Crystal; Case; Method; Remark; Isotropic ¹H hyperfine coupling [MHz]; Principal ¹H hyperfine value (smallest in size) [MHz]; Principal ¹H hyperfine value (middle in size) [MHz]; Principal ¹H hyperfine value (largest in size) [MHz]
amorphous InGaZnO4 of low density (4.75 g/cm³); "H atom (neighbours Ga at 1.63 Å (which has 3 O), Zn at 1.74 Å (3 O); nearest O at 2.71 and 2.77 Å) at an O vacancy holding one H (charge 0; as H on metal; the missing O was bonded to 2 Ga and 1 Zn; nearest metals Zn at 1.7 Å, Ga at 1.7 Å, Ga at 2.7 Å, Ga at 3.6 Å and In at 3.8 Å)"; HSE06 on r2SCAN geometries; "not checked against measurements; a learned potential made the glass; it may ionize in a larger cell; this form is never the stable one in HSE06"; 7.5; 6.5; 6.9; 9.1